Calculated properties

Q: What does r²SCAN+rVV10 give for HgRuCl6 [C2/m]?
A: The sizes of spin moments (with spin-orbit coupling, Ru) is 1.25 μB.

Task: estimate the DFT-r2SCAN result for CaCo2As2 [I4/mmm].
Answer: elastic constant (C11) 206 GPa, elastic constant (C12) 36.6 GPa, elastic constant (C13) 59.8 GPa, elastic constant (C33) 119 GPa, elastic constant (C44) 59.1 GPa and elastic constant (C66) 54.8 GPa